pristine Ag(111) surface, reaction N2H4 → NHNH2* + H* (dissociative adsorption), 1.15 nm² surface cell by r2SCAN+rVV10 => Bader charge of the reacting Ag atom at the transition state 0.17 e, Bader charge of the reacting N atom at the transition state -0.51 e, Bader charge of the reacting H atom at the transition state -0.12 e